{"compound": "a-InGaZnO4 (low density, 5.53 g/cc)", "system": "O atom (neighbours Ga at 1.82 Å (which has 4 O), Zn at 1.87 Å (4 O), Zn at 1.98 Å (4 O); 2.62 Å from the defect) at interstitial H (charge 0; as H on metal; nearest metals Zn at 1.8 Å, Zn at 1.8 Å, Zn at 3.4 Å, Zn at 3.4 Å and Ga at 3.5 Å)", "method": "r2SCAN", "remark": "a learned potential made the glass; this form is never the stable one in HSE06", "net s spin on the atom (in its PAW sphere) [electrons]": 0.003, "net p spin on the atom (in its PAW sphere) [electrons]": 0.070}
{"compound": "Ga-Zn-O in the amorphous phase (Ga:Zn at. ratio 1:2)", "system": "Zn atom (neighbours O at 1.89, 1.90, 2.06, 2.22 and 2.39 Å; nearest metal Ga at 2.75 Å; 2.97 Å from the defect) at interstitial H (charge 0; as H on metal; nearest metals Zn at 1.7 Å, Zn at 1.9 Å, Zn at 2.9 Å, Zn at 3.0 Å and Ga at 3.1 Å)", "method": "r2SCAN", "remark": "a learned potential made the glass; this form is never the stable one in HSE06", "net s spin on the atom (in its PAW sphere) [electrons]": -0.002, "net p spin on the atom (in its PAW sphere) [electrons]": -0.002, "net d spin on the atom (in its PAW sphere) [electrons]": 0.007}